Computed values

| Formula | Space group | Theory | Result |
|---|---|---|---|
| ZrWIr4 | P4/mmm | DFT (r2SCAN) | ΔHf -0.6 eV/atom |
| RuNb4N3H2 | P-6m2 | DFT (r2SCAN) | computed band gap 0.0 eV |
| Zr2VGa3 | P63/mmc | DFT (r2SCAN) | mass per unit volume 7.09 g cm⁻³; ΔE vs. competing phases 40 meV/atom; crystal binding energy relative to isolated atoms 4.65 eV/atom; density of states at the Fermi energy 0.17 per eV per atom |
| CePdGe2 | Cmcm | DFT (r2SCAN) | average volume per atom 21 Å³/atom |
| Cr2NiAs3 | R-3c | DFT (r2SCAN) | mass per unit volume 6.75 g cm⁻³; ΔE vs. competing phases 52 meV/atom; crystal binding energy relative to isolated atoms 3.69 eV/atom; density of states at the Fermi energy 0.42 per eV per atom |
| TiBi2 | Fddd | DFT (r2SCAN) | computed band gap 0.0 eV |
| K3Na2Co2F12 | Cm | r2SCAN+U | computed band gap 1.1 eV |
| LuMnNi4 | F-43m | DFT (r2SCAN) | average volume per atom 13 Å³/atom |